DFT results

HSE06 hybrid DFT run on orthorhombic Sr2AgHgCdV3O12 [Ibca, No. 73] finished: computed E_g = 3.58 eV